First-principles data

Formula  System  Functional  r_min(Au-Au) within the cluster [angstrom]  Minimum distance to surface Al atoms [angstrom]  Q_Bader of the cluster [e]  net spin magnetization of the cluster by Hirshfeld partitioning [Bohr magnetons]  Metal–support adhesion energy of the whole cluster, with the free cluster held in its adsorbed shape (positive if bound) [eV]
Au_6 on clean RuAl(110)  lowest-energy 3D or upright configuration  GGA-PBEsol  2.74  2.53  -2.24  0.0  11.08